{"formula": "a-InGaZnO4", "case": "In atom (neighbours O at 2.05, 2.11, 2.22, 2.25, 2.27 and 2.61 Å; nearest metal Zn at 3.04 Å; 2.66 Å from the defect) at interstitial H (charge +1; as a hydroxyl; nearest metals Ga at 2.4 Å, In at 2.5 Å, In at 2.7 Å, In at 2.9 Å and In at 3.0 Å)", "xc": "LAK ΔSCF on r²SCAN geometries", "remark": "not checked against measurements; a learned potential made the glass; without the cell's charged background, about 0.2 eV higher per unit of positive charge", "In 3d core-level shift (CLS) from the mean In binding energy in the pristine film [eV]": 0.28}